DFT results

BaMgCu [P4/nmm], (100) surface, 10.8 Å film
functional: r²SCAN
surface energy: 0.65 J/m²

WMo2Cr (110) surface [P4mm, No. 99], 8.7 Å thick
functional: PBEsol
surface energy: 3.21 J/m²

MnPt5Ni6 (010) surface [Cmmm, No. 65], 16.8 Å thick
functional: PET-OMat-S (machine-learned potential)
surface energy: 2.02 J/m²

Mn4Co3Ni (110) surface [P4/mmm, No. 123], 10.0 Å thick
functional: r²SCAN+rVV10
remark: doubtful: it includes the strain energy of another functional's geometry
surface energy: 2.69 J/m²

Zn3SeTe2 [P63mc], (10-10) surface, 7.2 Å film
functional: HSE06
surface energy: 0.23 J/m²

Ni6AuZn5 [P2/m], (001) surface, 12.5 Å film
functional: r²SCAN+rVV10
remark: doubtful: the cells may differ in a second way, such as a distortion that only some of them made, so their differences needn't come from the stated change
surface energy: 2.01 J/m²

CrAsTe (100) surface [Pca21, No. 29], 6.3 Å thick
functional: PBEsol
surface energy: 0.75 J/m²

Tb2Mo3Si4 (010) surface [P21/c, No. 14], 6.8 Å thick
functional: PBEsol
surface energy: 2.29 J/m²

platinum digermanide (110) surface [Fm-3m, No. 225], 10.6 Å thick
functional: TM
remark: doubtful: it includes the strain energy of another functional's geometry
surface energy: 0.97 J/m²

ScTi2PtN [I4/mcm], (100) surface, 8.5 Å film
functional: r²SCAN+SOC
remark: doubtful: it includes the strain energy of another functional's geometry
surface energy: 2.10 J/m²

SrAlSiH (11-20) surface [P3m1, No. 156], 12.6 Å thick
functional: HSE06
surface energy: 0.97 J/m²

LaSeCl (100) surface [Pnma, No. 62], 11.3 Å thick
functional: PBEsol
surface energy: 0.71 J/m²